First-principles data

The (001) surface of CaPtGe [P213] (12.9 Å film) was studied in r2SCAN meta-GGA, where its surface energy equals 1.2 J/m2.

Within optB88-vdW, Ca2Pt2In(100) surface [C2/c, monoclinic] (d_slab = 19.3 Å) (remark: doubtful: it includes the strain energy of another functional's geometry) is found to have a surface energy of 1.1 J/m2.